Crystal & Symmetry & Theory & Remark & Net moment [μB per atom] \\
\hline
cubic NaSrFeH$_{6}$ & F$\bar{4}$3m & r2SCAN & - & 0.0 \\
rhombohedral Rb$_{2}$OsNbO$_{6}$ & R$\bar{3}$m & r2SCAN & - & 0.0 \\
triclinic Pb(PF$_{6}$)F & P$\bar{1}$ & LDA & - & 0.0 \\
orthorhombic La$_{2}$InTe$_{4}$Cl & Pbam & r2SCAN+rVV10 & - & 0.0 \\
orthorhombic NaCe(CO$_{3}$)$_{2}$ & Pmc2$_{1}$ & r2SCAN & the magnetic order is undecided & 0.1 \\
Na2MnRhP2 & P4/nmm & r2SCAN & - & 0.0 \\
rhombohedral Lu$_{3}$ZnP$_{3}$S & R3m & r2SCAN+rVV10 & - & 0.0 \\
rhombohedral Ti$_{2}$Cu$_{2}$Be$_{15}$ & R$\bar{3}$m & r2SCAN & - & 0.0 \\
La3Mn2Si2H5 & I4/mmm & r2SCAN & - & 0.0 \\
monoclinic MnSbSe$_{2}$I & C2/m & r2SCAN+rVV10 & - & 0.0 \\
orthorhombic Sr$_{2}$Pt$_{2}$In & Immm & r2SCAN & - & 0.0 \\
tetragonal Cu$_{2}$WS$_{4}$ & P$\bar{4}$2m & r2SCAN+rVV10 & - & 0.0 \\
MnNa$_2$O$_6$W & Fm$\bar{3}$m & r2SCAN & - & 0.0 \\
trigonal LiZnScN$_{2}$ & P3m1 & r2SCAN+rVV10 & - & 0.0 \\
rhombohedral AgTaO$_{3}$ & R$\bar{3}$c & r2SCAN+rVV10 & - & 0.0 \\
cubic Mg$_{3}$Sb$_{2}$ & Ia$\bar{3}$ & r2SCAN+rVV10 & - & 0.0 \\